First-principles data

Within r²SCAN+rVV10, Rb3S6Sr2U in C2/m is found to have an occupation n_4p per Rb atom of 6.0, a VBM-referenced center of mass of the occupied Rb 4p partial DOS of -10.49 eV, an occupation n_6d per U atom of 2.7, an occupation n_5f per U atom of 2.8, a VBM-referenced center of mass of the occupied U 5f partial DOS of -0.81 eV and an occupation n_3p per S atom of 5.0.
Within r²SCAN+U, CuO12P4Zn in C2/c is found to have an occupation n_2p per O atom of 5.1 and a VBM-referenced center of mass of the occupied O 2p partial DOS of -3.32 eV.
Within r²SCAN, BaGa2O4 (barium gallate) in C2 is found to have an occupation n_2p per O atom of 5.1 and a VBM-referenced center of mass of the occupied O 2p partial DOS of -1.43 eV.
IrRhSn4Sr2 in Amm2 was studied in r²SCAN, where its occupation n_5p per Sn atom equals 2.9 and its occupied Sn 5p band centre relative to EF equals -2.92 eV.
As2Ba2OZn2 in P63/mmc was studied in r²SCAN, where its occupation n_4p per As atom equals 4.7, its VBM-referenced center of mass of the occupied As 4p partial DOS equals -1.69 eV, its occupation n_2p per O atom equals 5.3 and its VBM-referenced center of mass of the occupied O 2p partial DOS equals -2.78 eV.
Within r²SCAN+rVV10, AgCl8H2Ru in P-1 is found to have an occupation n_4d per Ag atom of 9.8, a VBM-referenced center of mass of the occupied Ag 4d partial DOS of -2.21 eV, an occupation n_4d per Ru atom of 6.1, a VBM-referenced center of mass of the occupied Ru 4d partial DOS of -3.99 eV, an occupation n_1s per H atom of 0.4 and a VBM-referenced center of mass of the occupied H 1s partial DOS of -6.28 eV.
Within r²SCAN, Ag7Sb9O25 in R3m is found to have an occupation n_2p per O atom of 5.1 and a VBM-referenced center of mass of the occupied O 2p partial DOS of -3.34 eV.
C5H4BrCl2CuN in C2/c was studied in r²SCAN+rVV10, where its occupation n_2p per C atom equals 2.8, its VBM-referenced center of mass of the occupied C 2p partial DOS equals -5.26 eV, its occupation n_4p per Br atom equals 5.0, its VBM-referenced center of mass of the occupied Br 4p partial DOS equals -2.60 eV, its occupation n_3p per Cl atom equals 5.6 and its VBM-referenced center of mass of the occupied Cl 3p partial DOS equals -2.15 eV.
CuCoSe6 in P-1 was studied in r²SCAN, where its occupation n_3d per Cu atom equals 9.6, its occupied Cu 3d band centre relative to EF equals -3.00 eV, its occupation n_3d per Co atom equals 7.8, its occupied Co 3d band centre relative to EF equals -2.25 eV, its occupation n_4p per Se atom equals 4.2 and its occupied Se 4p band centre relative to EF equals -3.70 eV.
Within r²SCAN, Ce6P17Pd6 in I-43m is found to have an occupation n_5d per Ce atom of 2.0, an occupied Ce 5d band centre relative to EF of -3.41 eV, an occupation n_4f per Ce atom of 1.2, an occupied Ce 4f band centre relative to EF of -0.62 eV, an occupation n_4d per Pd atom of 9.1 and an occupied Pd 4d band centre relative to EF of -4.24 eV.
Within r²SCAN, F7K2Li2Sr in C2/m is found to have an occupation n_3p per K atom of 6.0, a VBM-referenced center of mass of the occupied K 3p partial DOS of -9.44 eV, an occupation n_2p per F atom of 5.7 and a VBM-referenced center of mass of the occupied F 2p partial DOS of -1.14 eV.
RbMnICl2 in P21/m was studied in r²SCAN+U+rVV10, where its occupation n_4p per Rb atom equals 6.0, its VBM-referenced center of mass of the occupied Rb 4p partial DOS equals -9.14 eV, its occupation n_3d per Mn atom equals 5.2, its VBM-referenced center of mass of the occupied Mn 3d partial DOS equals -2.74 eV, its occupation n_5p per I atom equals 5.6 and its VBM-referenced center of mass of the occupied I 5p partial DOS equals -0.63 eV.
Within r²SCAN, Ag2Zn5Ga5 in C2/m is found to have an occupation n_4p per Ga atom of 2.6 and an occupied Ga 4p band centre relative to EF of -3.99 eV.
Sn2YZn in P4/mmm was studied in r²SCAN, where its occupation n_5p per Sn atom equals 2.8 and its occupied Sn 5p band centre relative to EF equals -3.13 eV.
Cr2O8Sr3 in P-1 was studied in r²SCAN+U, where its occupation n_3d per Cr atom equals 3.9, its VBM-referenced center of mass of the occupied Cr 3d partial DOS equals -5.12 eV, its occupation n_2p per O atom equals 5.0 and its VBM-referenced center of mass of the occupied O 2p partial DOS equals -4.12 eV.
AuO8RuS2 in P-1 was studied in r²SCAN, where its occupation n_5d per Au atom equals 9.6, its VBM-referenced center of mass of the occupied Au 5d partial DOS equals -1.77 eV, its occupation n_4d per Ru atom equals 6.2, its VBM-referenced center of mass of the occupied Ru 4d partial DOS equals -2.30 eV, its occupation n_3p per S atom equals 1.2 and its VBM-referenced center of mass of the occupied S 3p partial DOS equals -8.46 eV.
Within r²SCAN+U, Cr6O11 in P-1 is found to have an occupation n_3d per Cr atom of 4.0, an occupied Cr 3d band centre relative to EF of -3.34 eV, an occupation n_2p per O atom of 4.9 and an occupied O 2p band centre relative to EF of -4.12 eV.
Within r²SCAN, Au2Cu4Pt3 in C2/m is found to have an occupation n_5d per Pt atom of 9.2, an occupied Pt 5d band centre relative to EF of -2.92 eV, an occupation n_3d per Cu atom of 9.8, an occupied Cu 3d band centre relative to EF of -2.38 eV, an occupation n_5d per Au atom of 9.7 and an occupied Au 5d band centre relative to EF of -4.73 eV.
Within r²SCAN, GeMn3Sc2 in Ama2 is found to have an occupation n_4p per Ge atom of 3.6 and an occupied Ge 4p band centre relative to EF of -3.36 eV.
Cu3K2S5U in Cmcm was studied in r²SCAN, where its occupation n_3p per K atom equals 6.0, its occupied K 3p band centre relative to EF equals -14.17 eV, its occupation n_3d per Cu atom equals 9.7, its occupied Cu 3d band centre relative to EF equals -2.22 eV, its occupation n_6d per U atom equals 2.6 and its occupation n_5f per U atom equals 2.9.
LaMg4Ni in Pmma was studied in r²SCAN, where its occupation n_5d per La atom equals 2.9, its occupied La 5d band centre relative to EF equals -1.44 eV, its occupation n_4f per La atom equals 0.1, its occupied La 4f band centre relative to EF equals -1.18 eV, its occupation n_3d per Ni atom equals 9.1 and its occupied Ni 3d band centre relative to EF equals -1.71 eV.
FeCo2Ni3 in P21/m was studied in r²SCAN, where its occupation n_3d per Fe atom equals 6.7, its occupied Fe 3d band centre relative to EF equals -3.13 eV, its occupation n_3d per Co atom equals 7.7, its occupied Co 3d band centre relative to EF equals -2.83 eV, its occupation n_3d per Ni atom equals 8.8 and its occupied Ni 3d band centre relative to EF equals -2.38 eV.
Within r²SCAN+U, SmFe3(BO3)4 (samarium iron borate) in R32 is found to have an occupation n_2p per O atom of 5.0 and a VBM-referenced center of mass of the occupied O 2p partial DOS of -3.18 eV.
In2MgSc9 in P4/mmm was studied in r²SCAN, where its occupation n_3d per Sc atom equals 1.9, its occupied Sc 3d band centre relative to EF equals -0.93 eV, its occupation n_5s per In atom equals 1.3, its occupied In 5s band centre relative to EF equals -5.83 eV, its occupation n_5p per In atom equals 3.0 and its occupied In 5p band centre relative to EF equals -1.88 eV.